Calculated properties

* amorphous InGaZnO<sub>4</sub> quenched at 3 K/ps, O atom (neighbours Ga at 1.80 Å (which has 4 O), Zn at 1.96 Å (4 O), In at 2.16 Å (5 O)), defect-free, melt-quenched sample 1, broadened by 1 eV, energy scale aligned to the experimental peak of ZnO: r2SCAN with a full core hole (remark: such values missed their lab check; a learned potential made the glass) E<sub>peak</sub> (O K-edge XAS, peak 5 of 6) 545.4 eV, E<sub>peak</sub> (O K-edge XAS, peak 6 of 6) 547.1 eV